First-principles data

| formula | symmetry | theory | mean atomic volume [Å3/atom] |
|---|---|---|---|
| YNiAg | Cmcm | HSE | 19.0 |
| orthorhombic CrPt4V | #47 | MACE-MPA-0 (machine-learned potential) | 14.7 |